Computed values

With r2SCAN+U, we obtain for LiPbMnO$_4$ (Imma) an electron effective mass for density of states calculations of 0.42 mₑ, a 300 K effective density of conduction-band states N$_C$ of 6.7e+18 cm^-3, a separation between the lowest conduction band and the next one of the same spin of 1.19 eV, a m$_h$* of 2.5 mₑ, a m$_{dh}$* of 3.8 mₑ and an effective density of states at the valence band edge at 300 K of 1.9e+20 cm^-3.
With DFT (r2SCAN), we obtain for Ti5CrRu4 (P4/mmm) a local magnetic moment on Cr of 2.01 μ_B.
With r2SCAN+rVV10, we obtain for C10H8Ag3ClN2O4S2 (C2/c) a C$_{46}$ of 1.2 GPa.
With DFT (r2SCAN), we obtain for Sc$_2$RhAl$_3$ (R$\bar{3}$m) a reflectivity (450 nm) of 44 %, a reflectivity (550 nm) of 56 %, a reflectivity (633 nm) of 60 % and a reflectivity (650 nm) of 61 %.
With DFT (r2SCAN), we obtain for BaZn$_3$ (R$\bar{3}$m) a calculated energy gap of 0.00 eV.
With DFT (r2SCAN), we obtain for BaPdAl$_3$ (I4mm) a calculated energy gap of 0.00 eV.
Calculations on SrMnGa$_3$ (Pm$\bar{3}$m) with DFT (r2SCAN) yield a C$_{11}$ of 182 GPa, a C$_{12}$ of -4.1 GPa and a C$_{44}$ of 18.3 GPa.
Calculations on Cu$_3$Fe$_4$CmO$_{12}$ (Im$\bar{3}$) with r2SCAN+U yield an average electron effective mass of 16.00 mₑ.
With DFT (r2SCAN), we obtain for Sr2MgPd4Sb3 (P-4m2) a bulk modulus K of 80 GPa.
With DFT (r2SCAN), we obtain for LaPtZn$_2$ (Cmcm) an average Bader volume per La atom of 21.8 Å3, an average Bader volume per Pt atom of 24.4 Å3 and an average Bader volume per Zn atom of 17.0 Å3.
With DFT (r2SCAN), we obtain for Mg4Cu3Ag (P4/mmm) a ratio of absorption cross-section to particle volume for a small sphere suspended in water at wavelengths of 400 to 700 nm of 12 μm²/μm³ and a ratio of absorption cross-section to particle volume for a small sphere suspended in water at wavelengths of 700 to 1350 nm of 3.0 μm²/μm³.
With r2SCAN+U, we obtain for Mn3O4F2 (C2/m) a modulus of rigidity of 79.0 GPa, a Young's modulus E of 208 GPa, a ν of 0.32, a D$_{calc}$ of 4.80 g/cc, an incompressibility K of 186 GPa and a Ranganathan–Ostoja-Starzewski anisotropy index of 2.4.
Calculations on PaCo$_2$Ir (P4/mmm) with DFT (r2SCAN) yield a Pa 6d orbital occupancy per atom of 3.5, a centroid of the occupied Pa 6d PDOS (E$_F$ = 0) of -3.52 eV, a Pa 5f orbital occupancy per atom of 1.8, a centroid of the occupied Pa 5f PDOS (E$_F$ = 0) of -1.89 eV, a Co 3d orbital occupancy per atom of 7.8 and a centroid of the occupied Co 3d PDOS (E$_F$ = 0) of -1.82 eV.
Calculations on Na3Fe(NH3)(CN)5·7H2O (P-1) with r2SCAN+rVV10 yield a distance to the convex hull of 111 meV/atom, a cohesive energy (E$_{coh}$) of 4.19 eV per atom and a D$_{calc}$ of 1.76 g/cc.
With DFT (r2SCAN), we obtain for ScRh$_4$ZnAl$_2$ (P4/mmm) a PDOS(E$_F$) of scandium 3d orbitals per eV per atom of Sc of 0.11, a PDOS(E$_F$) of rhodium 4d orbitals per eV per atom of Rh of 0.22, a PDOS(E$_F$) of zinc 3d orbitals per eV per atom of Zn of 0.012 and a PDOS(E$_F$) of aluminum 3p orbitals per eV per atom of Al of 0.10.
With r2SCAN+rVV10, we obtain for C$_{35}$H$_{24}$Cu$_2$N$_2$O$_{14}$ (P$\bar{1}$) a N 2p orbital occupancy per atom of 3.2, an occupied N 2p band center relative to the valence band maximum of -5.00 eV, a H 1s orbital occupancy per atom of 0.7, an occupied H 1s band center relative to the valence band maximum of -6.30 eV, a Cu 3d orbital occupancy per atom of 9.2 and an occupied Cu 3d band center relative to the valence band maximum of -2.47 eV.
Calculations on FrLuPo2 (R-3m) with r2SCAN+rVV10 yield a VB1–VB2 splitting of 0.00 eV.
Calculations on Th2CBr3 (C2/m) with r2SCAN+rVV10 shifted to the HSE06 gap yield a long-wavelength refractive index of 2.81, a high-frequency dielectric constant of 7.87, a n at 589 nm of 2.17, a Δn (long-wavelength limit) of 0.155, a birefringence at a wavelength of 589 nm of 0.657 and a threshold energy for direct absorption of 1 per micrometer of 0.84 eV.
With DFT (r2SCAN), we obtain for NbCo$_3$In$_2$ (P4/mmm) an intraband plasma frequency of 3.05 eV, an rms electron group velocity at E$_F$ of 3.45 ×10⁵ m/s, an interconnect figure of merit ρλ of 19.8 ×10⁻¹⁶ Ω m², a lowest free-carrier plasma energy of 1.64 eV, a maximum plasma energy ħω_p of 3.55 eV and a ρ × λ (best axis) of 14.5 ×10⁻¹⁶ Ω m².
Calculations on K$_2$CuCrS$_4$ (Fddd) with r2SCAN+rVV10 yield a total magnetic moment per atom of 0.12 μ_B/atom.
Calculations on Sr2VH6 (Fm-3m) with DFT (r2SCAN) yield an average Bader volume per Sr atom of 18.7 Å3, an average Bader volume per V atom of 11.5 Å3 and an average Bader volume per H atom of 10.8 Å3.
Calculations on TiPdZn (P6$_3$/mmc) with DFT (r2SCAN) yield an intraband plasma frequency of 3.61 eV, an rms electron group velocity at E$_F$ of 4.00 ×10⁵ m/s, an interconnect figure of merit ρλ of 16.0 ×10⁻¹⁶ Ω m², a lowest free-carrier plasma energy of 3.29 eV, a maximum plasma energy ħω_p of 3.76 eV and a ρ × λ (best axis) of 14.3 ×10⁻¹⁶ Ω m².
Calculations on Sr$_6$Ag$_5$In (Immm) with DFT (r2SCAN) yield a reflectivity (450 nm) of 48 %, a reflectivity (550 nm) of 39 %, a reflectivity (633 nm) of 41 % and a reflectivity (650 nm) of 44 %.
With DFT (r2SCAN), we obtain for CaWN$_3$ (C2/m) a r2SCAN-calculated gap in the absence of spin-orbit effects of 1.70 eV.
Calculations on Mg$_3$CdS$_4$ (P$\bar{4}$3m) with DFT (r2SCAN) yield a mean net atomic charge of Mg from Bader analysis of 1.68 e, a mean net atomic charge of Cd from Bader analysis of 0.93 e and a mean net atomic charge of S from Bader analysis of -1.49 e.
Calculations on Nb$_2$IrPd$_2$ (Immm) with DFT (r2SCAN) yield a position of the reflectivity dip of 490 nm and a reflectance at the dip of 54 %.
With DFT (r2SCAN), we obtain for Y$_4$RuBi (C2/c) a logarithmic derivative of the magnetic moment with respect to volume of 3.35 and an incompressibility K of 46.6 GPa.
Calculations on C$_{10}$H$_9$N$_3$O$_4$ (P$\bar{1}$) with r2SCAN+rVV10 yield a C 2p orbital occupancy per atom of 2.6, an occupied C 2p band center relative to the valence band maximum of -4.54 eV, a H 1s orbital occupancy per atom of 0.6, an occupied H 1s band center relative to the valence band maximum of -6.37 eV, an O 2p orbital occupancy per atom of 4.5 and an occupied O 2p band center relative to the valence band maximum of -2.83 eV.
With DFT (r2SCAN), we obtain for GdCl$_3$ (P6$_3$/m) a zz component of the Gd electric-field-gradient tensor in its principal axis system of -7.02 ×10²¹ V/m², an electric field gradient asymmetry η at the gadolinium nucleus of 0.00, an abs(C$_Q$) for Gd of 216 MHz, a frequency of the uppermost Gd NQR line of 108 MHz, a zz component of the Cl electric-field-gradient tensor in its principal axis system of -5.40 ×10²¹ V/m² and an electric field gradient asymmetry η at the chlorine nucleus of 0.40.
Calculations on Pu$_3$TeCl$_7$ (P3m1) with r2SCAN+rVV10 yield an enthalpy of formation of -2.21 eV per atom.
Calculations on Mg2Ag3Sn (P2/m) with DFT (r2SCAN) yield an average Bader volume per Mg atom of 6.4 Å3, an average Bader volume per Ag atom of 25.7 Å3 and an average Bader volume per Sn atom of 24.6 Å3.
With r2SCAN+rVV10, we obtain for NaCl-type ThAs an imaginary part of the interband dielectric function at 3 eV of 6.1 and an imaginary part of the interband dielectric function at 5 eV of 11.